Q: What does r2SCAN meta-GGA give for interstitial Fe in ZnInGaO4 (space group R3m) (remark: the guest may have taken a host atom's site)?
A: The QTAIM charge of the Fe atom with the defect in the +3 charge state is 1.77 e.

Q: What does PBE0-D3(BJ)/SMD//B3LYP-D4 with no outer waters give for the aqueous equilibrium [Ir(H2O)6]³⁺ + NH2OH ⇌ [Ir(NH2OH)(H2O)5]³⁺ + H2O (ligand, in any protonation state: hydroxylamine) (remark: the same calculation in ωB97M-V/SMD missed its lab check; the method's mean absolute error on like measurements is 8.8 log units)?
A: The log10 K$_{assoc}$ at T = 25 °C is 13.8.

Q: What does PBE0-D3(BJ) give for gaseous chd (chd: 1,3-cyclohexadiene)?
A: The r$_{min}$(C–H) is 1.080 Å, the longest C–H bond distance is 1.10 Å, the nearest-neighbor C-C distance is 1.330 Å and the longest carbon-carbon bond length is 1.52 Å.

Task: estimate the r²SCAN-D4//ωB97X-D3(BJ) result for the gas-phase dissociative electron attachment e⁻ + SiMe3(OH) → SiMe3 + OH⁻ (remark: not checked against measurements).
Answer: thermochemical reaction threshold ΔE(0 K) 3.74 eV

Q: What does r2SCAN meta-GGA give for charge-compensated B-doped tetragonal Hf$_{0.5}$Zr$_{0.5}$O$_2$ (P42/nmc) with B on 6.25% of cation sites and vacancies on 1.56% of O sites (fully relaxed Hf$_{15}$Zr$_{15}$B$_2$O$_{63}$ supercell, one special quasi-random structure) (remark: the same calculation in r2SCAN+rVV10 missed its lab check; the tetragonal cell is distorted, and is tetragonal only on average)?
A: The energy difference from the polar Pca2_1 phase, E − E(Pca2_1) is -6.3 meV per formula unit.

Q: What does scalar-relativistic MP2 give for an isolated neutral Cu–Nb atom pair (lowest electronic state found, relative to the separated-atom limit) (remark: not checked against measurements)?
A: The potential energy of interaction with the atoms 0.3 Å apart is 7682.6 eV, the potential energy of interaction with the atoms 0.35 Å apart is 5155.9 eV, the potential energy of interaction with the atoms 0.4 Å apart is 3588.9 eV, the potential energy of interaction with the atoms 0.45 Å apart is 2553.6 eV, the potential energy of interaction with the atoms 0.5 Å apart is 1870.2 eV and the potential energy of interaction with the atoms 0.6 Å apart is 1028.8 eV.

Task: estimate the optB88-vdW//rev-vdW-DF2 result for NbI$_4$ (niobium tetraiodide) (space group Cmc2$_1$) (remark: not checked against measurements).
Answer: formation enthalpy (from solid Nb and I₂ gas) -0.9 eV atom⁻¹

Q: What does ωB97M-V//ωB97X-D3(BJ) give for the LaCl$_2$ + F channel of gas-phase LaFCl$_2$ dissociation (remark: not checked against measurements)?
A: The D_0 is 6.88 eV.

Task: estimate the r²SCAN+rVV10 result for the reaction Si-CH3 + CH3OH → Si-OCH3 + CH4 of one molecule with one Si-CH3 bond in hydrogenated amorphous silicon carbonitride (a-SiCN:H, 39 at.% H, Si$_{36}$N$_{22}$C$_{28}$H$_{54}$ cell) (one typical bond, r = 1.87 Å, θ(Si–C–X) = 111°/111°/112°, nearest neighbors of attacked Si: 1 N and 3 C, of leaving C: 3 H and 1 Si) (remark: this method missed its lab check on reaction energies; the glass is a bond-switching model).
Answer: Gibbs energy of reaction Δ$_r$G (25 °C, by-product as a free gas, all partial pressures 1 bar) -1.28 eV, Gibbs energy of reaction Δ$_r$G (400 °C, by-product as a free gas, all partial pressures 1 bar) -1.18 eV and Gibbs energy of reaction Δ$_r$G (900 °C, by-product as a free gas, all partial pressures 1 bar) -1.04 eV

Task: estimate the PBEsol (partly with r²SCAN force constants) + T-matrix and Boltzmann transport result for tin on a lattice site (SnSi) in diamond cubic silicon (space group Fd-3m) (charge state q = 0) (remark: the same calculation in r2SCAN missed its lab check).
Answer: lattice thermal conductivity (LTC) with 1 × 10^17 defects/cm^3 at T = 300 K 131 W m-1 K-1, lattice component of the thermal conductivity at 300 K with 1 × 10¹⁸ defects per cm³ 126 W m-1 K-1, κ$_{ph}$ (T = 300 K, n$_{def}$ = 1 × 10¹⁹ cm⁻³) 107 W m-1 K-1, k$_{ph}$ (300 K, defect conc. 1e20 cm⁻³) 63.9 W m-1 K-1 and lattice thermal conductivity at 300 K for a defect concentration of 1 × 10²¹ cm⁻³ 23.3 W m-1 K-1

Q: What does HSE06 on r²SCAN geometries give for an O atom (neighbours Ga at 1.87 Å (which has 4 O), Zn at 1.97 Å (2 O), Zn at 1.99 Å (4 O), Zn at 2.17 Å (4 O); 2.87 Å from the defect) at an O vacancy (charge +1; the missing O was bonded to 1 Ga and 2 Zn; nearest metals Zn at 1.5 Å, Ga at 2.0 Å, Zn at 2.8 Å, Ga at 3.0 Å and Zn at 3.1 Å) in a-GaZnO (Ga:Zn = 2:1) (remark: a learned potential made the glass; this form is never the stable one in HSE06)?
A: The s-projected atomic spin population (PAW sphere) is 0.008 electrons and the p-orbital spin population in the atom's PAW sphere is 0.053 electrons.

Q: What does r2SCAN meta-GGA give for S on As's site at the antiphase boundary on (110) in InAs (space group F-43m) (after sliding sideways from the ideal structure, charge +1)?
A: The Bader charge of S at the site nearest the fault plane is -0.83 e, the nearest-neighbour distance of S at the site closest to the fault plane is 2.352 Å, the sulfur Bader net charge away from the fault (bulk-like site) is -0.99 e and the d$_{NN}$(S) far from the fault is 2.668 Å.